crystal	symmetry	system	method	remark	maximum zone-center phonon frequency (no LO-TO splitting) [cm^-1]
CuAgSn	P4/nmm, #129	-	PET-OMat-S (machine-learned potential)	without LO-TO splitting	176
CsLi2Sb	Pmmn, #59	-	PET-OMat-S (machine-learned potential)	without LO-TO splitting	381
CaAg4P2	Cmmm, #65	(001) plane strained biaxially by -0.8%	DFT (PBEsol)	without LO-TO splitting	407
MgPd5	P-62m, #189	-	SevenNet-0 (machine-learned potential)	without LO-TO splitting	206